Simulation summary

Ca1 Fe15 In1 O48 Si15 (No. 1) by r2SCAN+U => E_form -2.5 eV/atom
2H-NbS2 by r2SCAN+rVV10 => incompressibility 51 GPa; vs lab value: NbS2 (phase not stated): bulk modulus 57 GPa
As1 O6 Ta1 Zn1 (No. 10) by r²SCAN => density ρ 7.11 g/cc, E_coh 5.26 eV/atom
N13 O12 Y1 Zr15 (No. 146) by r²SCAN => average volume per atom 13 A^3/atom
Ge4 O12 Sr1 Y2 (No. 125) by r²SCAN => magnetic moment 0.0 Bohr magnetons per atom
Al2 Cs1 In2 Sb3 Te2 (No. 115) by r2SCAN+rVV10 => elastic shear modulus 20 GPa, elastic modulus 50 GPa
Mg8Hg3SnTe12 (Cm) by HSEsol => E_form -0.7 eV/atom
Rb2CaSiO4 (Pca21) by r²SCAN => average volume per atom 18 A^3/atom
Al1 La4 Li1 O8 (No. 65) by r²SCAN => hole self-trapping energy 0.48 eV, hole polaron level above the VBM 1.66 eV
CrB-type HfAl by r²SCAN => incompressibility 124 GPa
Pr2Ru3Ge5 (P4/mnc) by PBEsol => incompressibility 144 GPa
(211)-oriented Ga1 O6 Sr2 Ta1 surface (No. 87) by r²SCAN => γ_surf 1.4 J m⁻²